Computed values

rutile germania, substitutional aluminum impurity at the germanium site complexed with a substitutional gallium impurity at the germanium site, charge -1, spin 1/2, about Cs symmetry, nucleus: O with 3 Ge at 1.89 to 1.90 Å, 2.64 Å from the atom with the most spin, mean of 2 alike
functional: HSE06 hybrid DFT
l = 1 component of the spin population in the atom's PAW sphere: 0.022 electrons